Simulation summary

Q: What does DFT-r2SCAN give for As1 Ba1 H2 Sc1 (Cmcm)?
A: The EFG V<sub>zz</sub> (H) is 0.32 ×10²¹ V/m², the η of the EFG at H is 0.05, the unsigned quadrupole coupling constant (QCC) of H is 0.022 MHz and the highest nuclear quadrupole resonance frequency of hydrogen is 0.017 MHz.

Task: estimate the r2SCAN+U result for Cu1 Eu2 Ge4 O12 (P-1).
Answer: number of 5d electrons per europium atom in filled states 1.1, Eu 5d-band center vs. VBM (occupied states) -2.96 eV, number of 4f electrons per europium atom in filled states 6.2, Eu 4f-band center vs. VBM (occupied states) -0.95 eV, number of 3d electrons per copper atom in filled states 9.2 and Cu 3d-band center vs. VBM (occupied states) -3.24 eV

Task: estimate the DFT-r2SCAN result for the Mössbauer hyperfine parameters of 193Ir in BaIr<sub>2</sub>Ge<sub>2</sub> (barium iridium germanide) (I4/mmm).
Answer: isomer shift (IS) at the Ir site relative to Ir metal -0.60 mm/s

Q: What does DFT-r2SCAN give for the Ti-Fe-Al compound Ti<sub>2</sub>FeAl<sub>3</sub> (P6<sub>3</sub>/mmc)?
A: The volume scaling exponent of the magnetic moment is 1.95 and the bulk modulus under hydrostatic loading is 125 GPa.

Task: estimate the DFT-r2SCAN result for the Mn-Co-Ga-Al compound Mn<sub>2</sub>Co<sub>4</sub>GaAl (P4/mmm).
Answer: colour parameter L* 75, redness (a*) 1, CIE b* -7 and chroma (C*<sub>ab</sub>) 7

Q: What does DFT-r2SCAN give for Mn<sub>2</sub>NiAuN (manganese nickel gold nitride) (P4/mmm)?
A: The elastic tensor component C<sub>11</sub> is 257 GPa, the elastic tensor component C<sub>12</sub> is 77.1 GPa, the elastic tensor component C<sub>13</sub> is 114 GPa, the elastic tensor component C<sub>33</sub> is 306 GPa, the elastic tensor component C<sub>44</sub> is 72.4 GPa and the elastic tensor component C<sub>66</sub> is 58.4 GPa.

Task: estimate the DFT-r2SCAN result for the V-Fe-Co compound VFe<sub>2</sub>Co (F-43m).
Answer: density of states at the Fermi level 0.55 per eV per atom

Task: estimate the r2SCAN+rVV10 result for C<sub>10</sub>H<sub>12</sub>I<sub>2</sub>N<sub>2</sub> (P-1).
Answer: average Bader volume of C 10.5 Å3, average Bader volume of H 4.9 Å3, average Bader volume of N 12.4 Å3 and average Bader volume of I 52.9 Å3

Q: What does r2SCAN+U give for Mg30TiVO32 (P4/mmm)?
A: The electron effective mass in the ab plane is 0.37 m_e and the electron effective mass along [001] is 0.38 m_e.

Q: What does r2SCAN+U give for MgMnSnO<sub>4</sub> (magnesium manganese tin oxide) (Imma)?
A: The hole effective mass along b is 1.6 m_e, the effective mass of holes in the c direction is 10 m_e and the a-axis hole mass m<sub>h</sub>,a is 21 m_e.

Q: What does DFT-r2SCAN give for Al2 As2 K1 Na1 O9 (Pnma)?
A: The unsigned quadrupole coupling constant (QCC) of Na is 3.07 MHz and the highest nuclear quadrupole resonance frequency of sodium is 1.56 MHz.

Task: estimate the DFT-r2SCAN result for the Mössbauer hyperfine parameters of 119Sn in Ba-Sn compound Ba<sub>5</sub>Sn<sub>3</sub> (I4/mcm).
Answer: ⟨δ⟩ relative to CaSnO<sub>3</sub> or SnO<sub>2</sub> 1.93 mm/s

Q: What does DFT-r2SCAN give for the Sc-Mn-Ag compound Sc<sub>6</sub>Mn<sub>2</sub>Ag (Immm)?
A: The magnetization is 0.19 T and the Fermi-level spin polarization is -8 %.

Task: estimate the DFT-r2SCAN result for the Sc-Ag-Al compound Sc<sub>3</sub>Ag<sub>2</sub>Al<sub>4</sub> (C2/m).
Answer: optical absorption per unit volume of a small spherical particle in water between 400 and 700 nm 20 μm²/μm³ and optical absorption per unit volume of a small spherical particle in water between 700 and 1350 nm 6.0 μm²/μm³

Task: estimate the DFT-r2SCAN result for B2 Ge1 Nb1 Ta4 (I4/mcm).
Answer: ρλ product along the least favorable axis 23.5 ×10⁻¹⁶ Ω m²

In the lab, Rb2Mn2(SO4)3 (P213) shows a density of 3.542 g/cm³ (langbeinite, X-ray density).
Task: estimate the r2SCAN+U result for langbeinite-type Rb<sub>2</sub>Mn<sub>2</sub>(SO<sub>4</sub>)<sub>3</sub>.
Answer: distance to the convex hull 0.0 meV per atom and calculated density 3.53 g/cm^3